crystal & symmetry & functional & result \\
\hline
Sr$_{2}$PN$_{3}$ & Cmcm, #63 & r2SCAN & average QTAIM atomic volume of Sr 17.7 Å3; average QTAIM atomic volume of P 3.9 Å3; average QTAIM atomic volume of N 17.2 Å3 \\
quaternary Heusler MnFeNiGa & - & r2SCAN & average QTAIM atomic volume of Mn 10.9 Å3; average QTAIM atomic volume of Fe 12.2 Å3; average QTAIM atomic volume of Ni 12.8 Å3; average QTAIM atomic volume of Ga 12.8 Å3 \\